Computed values

half-Heusler LuNiSb (F-43m) / GGA-PBE / calculated direct band gap 1.255 eV
Sc3AlN4 (Cmmm), +0.8% biaxial strain in the (001) plane / HSEsol / calculated direct band gap 1.274 eV
B2NAs (P-6m2) / PBE0@PBE / calculated direct band gap 1.369 eV
Na2ClI (Amm2) / HSE06@PBE / calculated direct band gap 4.190 eV
ScAlN2 (P-6m2) / r2SCAN0 / calculated direct band gap 3.873 eV
delta-HAlO2 (Pmn21) / PBE0@PBE / calculated direct band gap 8.204 eV
Mo2S3Se (P3m1) / GGA-PBE / calculated direct band gap 1.316 eV
alpha-germanium(IV) nitride / GGA-PBE / calculated direct band gap 2.332 eV
Mg3Zn5S8 (Pm) / GGA-PBE / calculated direct band gap 2.416 eV
GeBiSbTe4, 2D form, +3% uniaxial strain along a shortest lattice vector / HSE / calculated direct band gap 1.165 eV
GeSi2O6 (C2) / vdW-DF-C09 / calculated direct band gap 4.446 eV
CsMnSb (P4/nmm) / r²SCAN / calculated direct band gap 1.082 eV